Computed values

## orthorhombic BaPbHf2O6 (Amm2, #38), neutral missing lead atom (v_{Pb}), 40-atom host supercell
r2SCAN meta-GGA results
remark: doubtful: a label or description may not fit the structure that was computed
avg. 1NN radial relaxation around the defect (+ outward, − inward): 0.224 Å

## tetragonal La2ZnO2 (I4/mmm, #139), neutral missing oxygen atom (v_{O}), 25-atom host supercell
r2SCAN meta-GGA results
avg. 1NN radial relaxation around the defect (+ outward, − inward): 0.094 Å
greatest distance moved by any host atom: 0.127 Å